Computed values

rhombohedral BiCuGeSe (space group R3m, rhombohedral) by OFR2 (remark: doubtful: it includes the strain energy of another functional's geometry) → formation enthalpy -0.02 eV atom⁻¹
orthorhombic Cu2MoSe4 (space group Ama2, orthorhombic) by r2SCAN+rVV10 → formation enthalpy -0.18 eV atom⁻¹